First-principles data

Calculations on BiTeF (space group P3m1) with HSE06+D3 (remark: without LO-TO splitting) yield a top optical phonon of 173 cm-1.